hafnon (HfSiO4), manganese replacing hafnium (Mn_Hf), charge -1, spin 2, about C2v symmetry, nucleus: Mn with 6 O at 1.97 to 2.22 Å, part of the defect and with the most spin by PBEsol on HSE06 geometries (remark: transition-metal guests' couplings missed their lab check; the orbital term is left out, and may be large) -> isotropic ⁵⁵Mn HFC a_iso -133 MHz, axial hyperfine constant b(⁵⁵Mn) (A∥ = A_iso + 2b) -28.6 MHz
rutile SnO2 (P42/mnm, #136), manganese replacing tin (Mn_Sn), charge 0, spin 3/2, about D2h symmetry, nucleus: Mn with 6 O at 1.94 to 1.96 Å, part of the defect and with the most spin by DD-PBE0 on HSE06 geometries (remark: transition-metal guests' couplings missed their lab check; the orbital term is left out, and may be large) -> isotropic ⁵⁵Mn HFC a_iso -129 MHz, axial hyperfine constant b(⁵⁵Mn) (A∥ = A_iso + 2b) 5.04 MHz
GaN, manganese–boron complex (Mn_Ga–B_Ga), charge -1, spin 5/2, about C1 symmetry, nucleus: Mn with 4 N at 2.07 to 2.12 Å, part of the defect and with the most spin by DD-PBE0 on HSE06 geometries (remark: transition-metal guests' couplings missed their lab check; the orbital term is left out, and may be large) -> isotropic ⁵⁵Mn HFC a_iso -101 MHz, axial hyperfine constant b(⁵⁵Mn) (A∥ = A_iso + 2b) -0.73 MHz